First-principles data

Formula & Space group & System & Theory & Effective mass of electrons [mₑ] \\
\hline
orthorhombic Y$_{2}$TaNbO$_{8}$ & Pnc2, #30 & - & PBEsol & 1.10 \\
Y2ScInN4 & C2/m & - & r2SCAN & 0.39 \\
monoclinic Si$_{5}$GeN$_{8}$ & Pm, #6 & -0.75% (001) biaxial strain & PBE & 0.47 \\
hexagonal Hf$_{3}$Si$_{3}$N$_{8}$ & P-6, #174 & - & PBE & 0.43 \\